formula; symmetry; case; method; remark; strain normal to the shear plane at 14% shear strain [%]
cubic cobalt disilicide (CoSi₂); #225; CaF2-type, under pure shear stress on (110) along [001]; r2SCAN; past the first instability in r2SCAN; 2.7